First-principles data

Within HSE06 on r2SCAN geometries, an In atom (bonded to 6 O; 3.21 Å from the defect) at interstitial H (charge -1; as H on metal; nearest metals In at 1.9 Å, In at 2.0 Å, In at 3.2 Å, In at 3.4 Å and In at 3.5 Å) in non-crystalline In-Ga oxide of metal composition In:Ga = 3:1 (remark: such values missed their lab check, which had only other elements; a learned potential made the glass; usually not the lowest form at this charge) is found to have a ¹¹⁵In C_Q of -157 MHz.
Be-doped polar orthorhombic ZrO2 (Pca2₁) with Be on 3.12% of cation sites and charge-compensating vacancies on 1.56% of O sites (stress-free, one quasi-random Zr31BeO63 cell, uniform polarization reversal with the polar and spacer layers swapping roles) was studied in r2SCAN+rVV10 (remark: not checked against measurements), where its switching barrier E_b equals 25.4 meV per formula unit, its reaction energy of polarization switching, E_final − E_initial, without dopant rearrangement equals -5.1 meV per formula unit and its P_sp (half the switching charge along c) equals 46.7 μC/cm2.
the gas-phase reaction GaH2(SiMe3) → GaH + SiHMe3 was studied in ωB97M-V//PBE0-D3(BJ) (remark: not checked against measurements), where its ΔH_rxn at 298 K equals 53.8 kJ/mol, its G(products) − G(reactants) at 298 K and 1 bar equals 19 kJ/mol, its G(products) − G(reactants) at 500 K and 1 bar equals -5 kJ/mol and its G(products) − G(reactants) at 700 K and 1 bar equals -29 kJ/mol.
Within RPBE//rev-vdW-DF2, CHC overlayer on tetragonal MoSi2(112) with Si termination (1.24 nm² cell) (remark: not checked against measurements; the surface itself rearranges; at best metastable in rev-vdW-DF2; a forced packing, past saturation) is found to have an average formation energy per adsorbate with respect to CH4 and H2 gases, 12.9 adsorbates/nm² of 4.50 eV.